Calculated properties

| formula | system | theory | remark | result |
|---|---|---|---|---|
| amorphous Si3N4 with 4.3 NH2 and 4.3 NH per nm² | reaction N-H* + RuCpEt(CO)2 → N-RuEt(CO)2* + CpH (RuCpEt(CO)2 = dicarbonyl(cyclopentadienyl)(ethyl)ruthenium) at a full inhibitor layer of acetylacetone (enol) (bound by Hacac + NH2* → C5H7O2* + NH3; 3.4 per nm²), 1.16 nm² cell, gas at 10 Pa | transition-state theory on r²SCAN+rVV10 | not checked against measurements; from a constrained structure, not a true saddle; its edge-sharing tetrahedra may be unusually reactive; one patch of a glass that a learned potential made; the slab has a lower form; with estimated vibrations | log10 of the prefactor of the reaction from the adsorbed state in s⁻¹ at 250 °C 12.3; base-10 logarithm of the unimolecular rate constant from the adsorbed state in s⁻¹ at 250 °C -40.5 |
| bare (111) face of copper | reaction SiMe3(NHSiMe3) → SiMe3* + NHSiMe3* (SiMe3(NHSiMe3) = hexamethyldisilazane), surface cell area 0.88 nm², p = 10 Pa | transition-state theory on r²SCAN+rVV10 | this method missed its lab check on sticking probabilities; crowded by its periodic images; with estimated vibrations | log10 of the prefactor of the reaction from the adsorbed state in s⁻¹ at 250 °C 10.0; base-10 logarithm of the unimolecular rate constant from the adsorbed state in s⁻¹ at 250 °C -4.7 |
| amorphous Al2O3 with 7.2 OH per nm² | reaction O-[C4H12NSi]* + MoCl5 → O-MoCl4* + [C4H12NSi]Cl at a full inhibitor layer of bis(dimethylamino)dimethylsilane (bound by SiMe2(NMe2)2 + H* → SiC4H12N* + C2H7N; 1.8 per nm²), less one molecule per cell,, 1.11 nm² cell, gas at 10 Pa | transition-state theory on r²SCAN+rVV10 | not checked against measurements; an unconfirmed saddle; one patch of a glass that a learned potential made; other bonds change too; the slab has a lower form; with estimated vibrations | log10 of the prefactor of the reaction from the adsorbed state in s⁻¹ at 400 °C 13.2; base-10 logarithm of the unimolecular rate constant from the adsorbed state in s⁻¹ at 400 °C 6.2 |
| Si(100)-(2×1) with two Cl per dimer, one on each dimer atom | reaction MoO2Cl2 → MoOCl* + O* + Cl* (in which further bonds part too, opening one of the surface's Si-Si bonds, with one of its O inserted into a bond of the surface), surface cell area 1.18 nm², p = 10 Pa | transition-state theory on r²SCAN+rVV10 | this method missed its lab check on sticking probabilities; a lower path may exist; a structure isn't fully relaxed; its electronic state is in doubt; other bonds change too; the saddle may be that of another motion; with estimated vibrations | log10 of the prefactor of the reaction from the adsorbed state in s⁻¹ at 250 °C 10.9; base-10 logarithm of the unimolecular rate constant from the adsorbed state in s⁻¹ at 250 °C -2.5 |
| bare (0001) face of ruthenium | reaction [C7H5O]* + Ru(EtCp)2 → EtCp* + [C7H5O]Ru(EtCp)* (Ru(EtCp)2 = bis(ethylcyclopentadienyl)ruthenium) at a full inhibitor layer of benzaldehyde (bound by benzaldehyde → C7H5O* + ½ H2; 2.5 per nm²), less one molecule per cell,, surface cell area 1.57 nm², p = 10 Pa | transition-state theory on r²SCAN+rVV10 | not checked against measurements; with estimated vibrations | log10 of the prefactor of the reaction from the adsorbed state in s⁻¹ at 250 °C 12.8; base-10 logarithm of the unimolecular rate constant from the adsorbed state in s⁻¹ at 250 °C -11.4 |
| dried a-SiO2 with strained, exposed Si sites and 1.4 free OH/nm² | reaction O-H* + AsH3 → O-AsH2* + H2, surface cell area 1.45 nm², p = 10 Pa | transition-state theory on r²SCAN+rVV10 | this method missed its lab check on sticking probabilities; one patch of a glass that a learned potential made; the slab has a lower form; with estimated vibrations | log10 of the prefactor of the reaction from the adsorbed state in s⁻¹ at 250 °C 12.4; base-10 logarithm of the unimolecular rate constant from the adsorbed state in s⁻¹ at 250 °C -11.8 |
| bare (110) face of molybdenum | reaction Mo(NMe2)4 → Mo(NMe2)3* + NMe2* (Mo(NMe2)4 = tetrakis(dimethylamido)molybdenum) at a full inhibitor layer of aniline (bound by aniline → C6H6N* + ½ H2; 2.6 per nm²), less one molecule per cell,, surface cell area 1.54 nm², p = 10 Pa | transition-state theory on r²SCAN+rVV10 | not checked against measurements; an unconfirmed saddle; its electronic state is in doubt; with estimated vibrations | log10 of the prefactor of the reaction from the adsorbed state in s⁻¹ at 250 °C 9.4; base-10 logarithm of the unimolecular rate constant from the adsorbed state in s⁻¹ at 250 °C 0.2 |
| bare (110) face of tungsten | reaction Ru(tmm)(CO)3 → C7H5O3Ru* + H* (by C-H scission; Ru(tmm)(CO)3 = tricarbonyl(trimethylenemethane)ruthenium) at a full inhibitor layer of acetylacetone (enol) (bound by Hacac → C5H7O2* + ½ H2; 2.7 per nm²), surface cell area 1.48 nm², p = 10 Pa | transition-state theory on r²SCAN+rVV10 | not checked against measurements; from a constrained structure, not a true saddle; the top may be a constrained point on the way into the layer; with estimated vibrations | log10 of the prefactor of the reaction from the adsorbed state in s⁻¹ at 250 °C 9.8; base-10 logarithm of the unimolecular rate constant from the adsorbed state in s⁻¹ at 250 °C -13.7 |